Simulation summary

## the reaction HCHO* → HCO* + H* on Rh(111) precovered with 1.9 (MeCp) per nm², 1.57 nm² cell
harmonic transition-state theory on r2SCAN+rVV10//rev-vdW-DF2 results
remark: the same calculation in rev-vdW-DF2 missed its lab check on clean surfaces' barriers; any barrier to entering the layer is left out; the slab's lower magnetic state isn't used
log10 of the reactive sticking probability at 300 °C, assuming no blocking by the layer: 0.0

## Mo(PF₃)₆* → Mo(PF₃)₅* + PF₃* on Mo(110)
harmonic transition-state theory on optB88-vdW//rev-vdW-DF2 results
remark: the same calculation in rev-vdW-DF2 missed its lab check on barriers; only an estimate, as no saddle converged; a reactant or product has no intact minimum; further bonds break past the saddle
log10 of the reaction probability per incident gas molecule at 300 °C: -8.2